First-principles data

Q: What does GGA-PBEsol give for ScGaO3 (scandium gallium oxide) (P63/mmc, hexagonal)?
A: The volume is 11.0 Å³ per atom.

Q: What does GGA-PBEsol give for Nd2CuO4 (neodymium cuprate) (I4/mmm, tetragonal) (+1.5% biaxial strain in the (001) plane, other dimensions held)?
A: The calculated electronic band gap is 0.00 eV.